| Compound | Space group | Case | Method | Remark | Result |
|---|---|---|---|---|---|
| gas-phase oxidative addition Rh(EtCp)(CO) + H2O → RhH(EtCp)(OH)(CO) | - | - | PW6B95-D3(BJ)//ωB97X-D3(BJ) | the same calculation in ωB97M-V missed its lab check on activation energies | activation enthalpy ΔH‡ at 298 K for the singlet pathway from isolated reactants 19.5 kJ mol⁻¹ |
| bixbyite scandium(III) oxide | - | N-for-O substitution (N(O)), net spin 1 μB at charge 0 and 0 μB at charge -1 | HSE06 hybrid DFT | such values missed their lab check | emission bandwidth at 0 K for electron capture by a center of charge 0 0.63 eV; luminescence band width at 0 K for capture of a hole by the defect with charge -1 0.60 eV |
| Ge at the Cu/α-Al2O3 coincidence phase boundary, (111) plane of Cu against the Al-terminated (0001) plane of α-Al2O3 | - | most stable site, one solute atom per 0.72 nm², matched at 13:4 surface cells, rotated by 13.9°, Al2O3 strained by -4.2% and -4.2% | r2SCAN meta-GGA | an idealized interface, with no sites tried inside the Al2O3 | solute-to-nearest-Cu distance for the Ge solute 2.25 Å; Bader charge of solute Ge -0.07 e; volume of the Voronoi polyhedron around the Ge solute 12.2 Å³ |
| hafnium zirconate | Pc | Sr–Mg defect pair (Sr(Hf)–Mg(Hf)), polar orthorhombic phase, Hf and Zr in alternate (001) planes, charge -1, spin 1/2, about C1 symmetry, nucleus: O with 1 O at 1.33 Å, 1 Mg at 2.04 Å, 1 Sr at 2.42 Å and 1 Zr at 2.50 Å, 1.33 Å from the atom with the most spin | r2SCAN on HSE06 geometries | this charge is never the stable one; the sign means little, as η is near 1 | C_Q(¹⁷O) -14.9 MHz |
| amorphous SiO2 with 4.1 F/nm² | - | ligand transfer F* + HBr → Br* + HF, which hands Br to a top Si atom (originally bonded to 3 O and 1 F), 1.45 nm² cell | r2SCAN+rVV10 | one patch of a glass that a learned potential made; the surface is metastable, as it has a lower form | length of the Br–Si bond formed in the reaction, in the product geometry 2.17 Å |
| zinc-blende InP | F-43m | Cd on In's site next to P on In's site, in its lowest form at each charge | HSE06 hybrid DFT | a charge isn't stable at this strain | (0/-1) charge transition level above the VBM at +1.5% hydrostatic volume change 1.303 eV; E_v-referenced 0/-1 charge-state transition energy at +2% biaxial strain in the (001) plane, most favourable orientation 1.190 eV |
| the gas-phase reaction W(CO)5(PF3) → W(CO)4(PF3) + CO | - | - | ωB97M-V//PBE0-D3(BJ) | this method missed its lab check | Gibbs energy change on reaction at 700 K and 1 bar 72 kJ mol⁻¹ |
| orthorhombic lead zirconium oxide | - | Bi-for-Pb substitution (Bi(Pb)), on the 4h site with 8 O neighbours at a mean 2.73 Å | HSE06 hybrid DFT | spin-orbit coupling matters here, and is left out; a charge may not be stable; the carriers may be the host's own; the host's gap is unsure; this method missed its lab check | E(3+/+) - E_VBM 0.27 eV; E_CBM - E(3+/+) 3.66 eV |